| Compound | Symmetry | Method | Net moment [μB per atom] |
|---|---|---|---|
| Zr26RuO54 (zirconium ruthenium oxide) | Fm-3m | r²SCAN | 0.0 |
| Mg4NiCu | P6222 | r²SCAN | 0.0 |